{"formula": "the gas-phase ligand exchange IrF6 + AlH(CH3)2 → IrHF5 + Al(CH3)2F", "xc": "ωB97X-D3(BJ)", "reacting Ir-F bond length in reactant 1 [Å]": 1.83, "Mayer's bond order for the reacting iridium-fluorine bond in the first-listed reactant": 0.96, "Ir Hirshfeld charge (first reactant) [e]": 0.87, "length of the aluminum–hydrogen bond that reacts in the second reactant [Å]": 1.59, "Mayer bond index for the Al-H bond that reacts in the second reactant": 0.94, "Hirshfeld partial charge on the Al atom of the second reactant [e]": 0.55}
{"formula": "transition state for the protolysis reaction IrF6 + HN(CH3)2 → Ir(N(CH3)2)F5 + HF in the gas phase", "case": "doublet path", "xc": "ωB97X-D3(BJ)", "remark": "spin-contaminated", "interatomic distance R(Ir-F) of the cleaving bond [Å]": 2.49, "Mayer bond order of the scissile iridium–fluorine bond": 0.21, "interatomic distance R(H-N) of the cleaving bond [Å]": 1.56, "Mayer bond order of the scissile hydrogen–nitrogen bond": 0.13, "length of the forming Ir–N bond [Å]": 2.59, "Mayer bond index for the forming Ir-N bond": 0.24}
{"formula": "homogeneous gas reaction in which IrF6 and TiCl4 swap ligands to yield IrClF5 and TiCl3F", "xc": "ωB97X-D3(BJ)", "reacting Ir-F bond length in reactant 1 [Å]": 1.83, "Mayer's bond order for the reacting iridium-fluorine bond in the first-listed reactant": 0.96, "Ir Hirshfeld charge (first reactant) [e]": 0.87, "length of the titanium–chlorine bond that reacts in the second reactant [Å]": 2.16, "Mayer bond index for the Ti-Cl bond that reacts in the second reactant": 1.20, "Hirshfeld partial charge on the Ti atom of the second reactant [e]": 0.42}
{"formula": "the gas-phase ligand exchange IrF6 + Si2H6 → IrHF5 + SiH3SiH2F", "xc": "ωB97X-D3(BJ)", "reacting Ir-F bond length in reactant 1 [Å]": 1.83, "Mayer's bond order for the reacting iridium-fluorine bond in the first-listed reactant": 0.96, "Ir Hirshfeld charge (first reactant) [e]": 0.87, "length of the silicon–hydrogen bond that reacts in the second reactant [Å]": 1.49, "Mayer bond index for the Si-H bond that reacts in the second reactant": 0.95, "Hirshfeld charge q(Si) at the reaction centre of the second reactant [e]": 0.2}